Computed values

Crystal  Space group  System  Theory  Remark  Result
methylated amorphous SiO2 (a model of SiOCH), with 2.8 Si-CH3 and 1.4 OH per nm²  -  reaction PH2(tBu) → C4H10P* + H* (by P-H scission, with the H going to the surface's O, opening one of the surface's Si-O bonds; PH2(tBu) = (tert-butyl)phosphine), 1.45 nm² cell, gas at 10 Pa  transition-state theory on optB88-vdW//r²SCAN+rVV10  r2SCAN+rVV10 missed its lab check on sticking probabilities; one patch of a glass that a learned potential made; the product can fall back, so it assumes a further step that takes 1 s; the slab may have a lower form; with estimated vibrations  log10 of the net rate per site in s⁻¹, ignoring competing reactions (150 °C) -32.3; log10 of the net rate per site in s⁻¹, ignoring competing reactions (250 °C) -28.9; log10 of the net rate per site in s⁻¹, ignoring competing reactions (350 °C) -26.5; log10 of the net rate per site in s⁻¹, ignoring competing reactions (450 °C) -24.8
amorphous HfO2 surface at a coverage of 6.7 OH per nm²  -  C atom (in CH3O3S; bonded to 3 H and S) of reacted MeSO3H (split into CH3O3S (on Hf) and H (on O)), surface coverage 0.84 nm⁻²  r²SCAN+rVV10  one small patch, and a learned potential made the glass; other products may be lower  bond length C-H 1.09 Å; bond length C-S 1.77 Å; height above the adsorbate-free surface's top heavy atom 0.5 Å
wurtzite Al0.75Sc0.25N with Ga on 50% of the cation sites  -  stress-free, one quasi-random Ga24Sc12Al12N48 cell  DFT-PBEsol  -  static permittivity perpendicular to c (at fixed strain) 10.51; static permittivity along c (at fixed strain) 12.91
Hf0.5Zr0.5O2:Al (Pca2₁, 6.25% cation-site substitution, 1.56% of O sites vacant for charge balance)  -  (001) layer under equibiaxial strain of -1%, one Hf15Zr15Al2O63 special quasi-random cell, domain-wall-free polarization reversal through the tetragonal phase  r²SCAN+rVV10  the tetragonal structure is distorted  mean travel of the anions relative to the cations 0.494 Å; effective charge of an anion over its travel -2.00 e
As-doped 2H-WSe2 (P63/mmc) with 1.56% of Se sites substituted (5.0×10²⁰ cm⁻³)  -  layered bulk crystal, periodic neutral dopants, pristine r2SCAN+rVV10 cell, no SOC  TASK on r²SCAN+rVV10 geometries  not checked against measurements; the sampled k-points may miss some valleys  Fermi level below the valence band edge 0.232 eV; Fermi level below the conduction band edge 1.582 eV
corundum-type Ga2O3  -  point defect Ta_Ga, defect charge +2, concentration 1e20 cm⁻³, carrier-phonon scattering not included  r²SCAN + T-matrix and Boltzmann transport  this method missed its lab check on dopants that give free carriers; the defect's scattering is probably a little low  lattice thermal conductivity at 300 K (perpendicular to c) 12.8 W/(m K); lattice thermal conductivity at 300 K (along c) 13.8 W/(m K)
NiSi  Pnma  F trapped at a vacancy of Si  RPBE on rescaled r²SCAN geometries  not checked against measurements  log10 of the vacancies per host atom needed to trap half of the F (100 °C) -29.5; log10 of the vacancies per host atom needed to trap half of the F (400 °C) -16.5; log10 of the vacancies per host atom needed to trap half of the F (800 °C) -10.4
silicon (100) surface, 2×1 dimer reconstruction, with one hydrogen atom on each dimer atom  -  tetrakis(ethylmethylamido)hafnium adsorbed, 1.18 nm² supercell  r²SCAN+rVV10  -  shortest distance from the molecule's N to the surface's H 2.64 Å
carbon incorporated interstitially at the boundary between (113) twins in the C54 phase of TiSi2  -  solute coverage 2.79 nm⁻², axes a < b < c  DFT-r2SCAN  -  shortest C-Si distance 1.88 Å; shortest C-Ti distance 2.04 Å; Bader charge of the C solute -2.23 e; expansion normal to the boundary, relative to the clean one 0.13 Å
asymmetric 50.1° grain boundary (2 -3 0)/(-2 8 -7) (Σ39) in CsCl-type RuAl  -  -  DFT-r2SCAN  not checked against measurements  grain boundary energy 1.76 J/m²
H-phase Ti2AlN  -  structure optimized with r2SCAN  LAK  -  ballistic conductance per area (across the (0001) plane) 0.476 ×10¹⁵ S/m²; ballistic conductance per area (across the (10-10) plane) 0.534 ×10¹⁵ S/m²; ballistic conductance per area (across the (11-20) plane) 0.536 ×10¹⁵ S/m²; ballistic conductance per area (across the (10-11) plane) 0.548 ×10¹⁵ S/m²
Te1 Zn1  F-43m, #216  30-degree Shockley partial, Burgers vector 1/6⟨112⟩, line along ⟨110⟩, glide plane (111), core structure: glide set, unreconstructed, dipole array with cores 20 Å apart  DFT-r2SCAN  not checked against measurements  core energy (core radius b, mean of the Te and Zn cores) 0.124 eV/Å; line energy (core, elastic and stacking fault parts, mean of the Te and Zn cores) 0.286 eV/Å; prelogarithmic elastic factor 0.082 eV/Å; excess volume per unit length (mean of the Te and Zn cores) 1.9 Å³/Å
Ga1 In1 O4 Zn1  P2/m, #10  point defect Pt_Ga, cation-ordered structure, total magnetic moment 1 μB for q = +2 and 0 μB for q = +1  HISS + one-dimensional multiphonon theory with HSE06 coupling  such values missed their lab check badly, and real capture can be far faster  direct multiphonon capture cross-section at 300 K (hole capture at charge +1) 6.3e-19 cm²
Co/Si-terminated CoSi(100) with adsorbed CH3CH(CH3)NC(CH3)NC(CH3)CH3  -  -  rev-vdW-DF2  this method missed its lab check on binding energies  harmonic free energy of adsorption at 10 Pa (200 °C) -1.04 eV; harmonic free energy of adsorption at 10 Pa (300 °C) -0.69 eV; harmonic free energy of adsorption at 10 Pa (400 °C) -0.35 eV
the reaction Rh(CO)* → Rh* + CO* on Si-terminated MnP-type RhSi(011) (axes b < a < c)  -  -  harmonic transition-state theory on r²SCAN+rVV10//rev-vdW-DF2  the same calculation in rev-vdW-DF2 missed its lab check on barriers  log10 of the forward rate constant in s⁻¹ (200 °C) -1.3; log10 of the forward rate constant in s⁻¹ (300 °C) 1.1; log10 of the forward rate constant in s⁻¹ (400 °C) 2.9; log10 of the backward rate constant in s⁻¹ (300 °C, per site at unit coverages) 10.1
gas-phase negative ion formation via e⁻ + AlOF → AlO + F⁻  -  -  CCSD(T)//ωB97X-D3(BJ)  not checked against measurements  thermochemical threshold energy at 0 K 2.65 eV
gaseous YCl2(OMe)  -  name: dichloro(methoxo)yttrium  ωB97M-V//ωB97X-D3(BJ)  -  Y 5s share of the extra electron's orbital in the relaxed anion 46 %; Y 4d share of the extra electron's orbital in the relaxed anion 26 %; share of the extra electron's orbital in the relaxed anion that lies outside the free atoms' occupied shells 25 %; root-mean-square radius of the extra electron's orbital in the relaxed anion 2.3 Å
transition state of the gas-phase reaction Al(CH3CH(CH3)O)(CH3)2 + SiH(OSiH3)3 → AlH(CH3CH(CH3)O)(CH3) + Si(CH3)(OSiH3)3  -  singlet path; second reactant: a molecular model of a hydride; surface modeled: silica  ωB97X-D3(BJ)  -  magnitude of the imaginary frequency 111 cm-1; Al-Si distance (additional bond between the two reactants) 2.63 Å; Al-Si Mayer bond order (additional bond between the two reactants) 0.30; total Hirshfeld charge on the first reactant's atoms 0.17 e
clean Ge0.875Sn0.125(001)-2×1, strained to the lattice of Ge (−1.9%)  -  reaction AsH3(g) → AsH2* + H* (dissociative adsorption) at the two atoms of one dimer (bare Ge and bare Ge), 2.56 nm² cell  HSE06-D3(BJ)//r²SCAN+rVV10  not checked against measurements; one random arrangement of the alloy  adsorption energy before reaction (negative if bound) -0.93 eV; reaction energy (from the separated reactants to the product) -1.79 eV
O1 Zn1  -  point defect Fe_Zn, charge state +1, total spin 5/2, approximate point group C3v  PBEsol on HSE06 geometries  -  net spin on all the Fe atoms 3.94 electrons; net spin on all the O atoms 0.93 electrons; net spin on all the Zn atoms 0.14 electrons
reaction Ir(CH3C(O)CHC(CH2)O)* → Ir* + CH3C(O)CHC(CH2)O* on Si-terminated IrSi(011) (axes b < a < c)  -  -  r²SCAN+rVV10//rev-vdW-DF2  this method puts whole depositions too far uphill  reaction energy (each species adsorbed separately) -0.19 eV
clean Ir(111) surface  -  B atom (in C2H6B; bonded to 2 C, and to 3 Ir of the surface) of reacted BMe3 (split into C2H6B (on Ir) and CH3 (on Ir)), surface coverage 0.98 nm⁻²  PBEsol ΔSCF on r²SCAN+rVV10 geometries  its lab check passed, but had no case like this; other products may be lower  core-level B 1s binding energy (from the Fermi level, calibrated to one measured line) 188.73 eV
amorphous indium zinc oxide with an atomic In:Zn ratio of 1:1  -  O atom (bonded to 3 In; 2.49 Å from the defect) at interstitial H (charge +1; as a hydroxyl; nearest metals Zn at 2.5 Å, Zn at 2.5 Å, In at 2.8 Å, In at 2.9 Å and In at 3.1 Å)  DFT-r2SCAN  such values missed their lab check; a learned potential made the glass  quadrupole coupling C_Q of ¹⁷O 5.09 MHz; field-gradient asymmetry η 0.55
ZrO2:Sc (Pca2₁, 6.25% cation-site substitution, 1.56% of O sites vacant for charge balance)  -  ε = +3% (biaxial), (111) film, Zr30Sc2O63 SQS supercell, uniform P reversal, oxygen moving across the cation planes via a Pbcm structure  r²SCAN+rVV10  this method missed its lab check; the polar phase is strongly distorted; real films switch at far lower fields  intrinsic coercive field from the path's steepest slope (forward) 15.8 MV/cm; intrinsic coercive field from the path's steepest slope (backward) 16.2 MV/cm